ZnO, Pt substituting for Zn, charge +1, spin 1/2, about Cs symmetry, nucleus: O with 4 Zn at 1.97 to 1.98 Å, 5.2 Å from the atom with the most spin, mean of 2 alike / PBEsol on HSE06 geometries / nuclear quadrupole coupling constant of ¹⁷O 0.20 MHz / Voronoi atomic spin population ρ 0.012 electrons
rutile TiO2 supercell (8 formula units) with 4 Ge substituting for Ti, one special quasirandom structure, stress-free, monoclinic Cm, axes of the ideal rutile cell ordered a ≤ b / PBEsol on r2SCAN+rVV10 geometries (remark: not checked against measurements) / average oxygen Born charge along a -2.56 e / mean O BEC along b -2.56 e / mean Z*cc(O) -2.95 e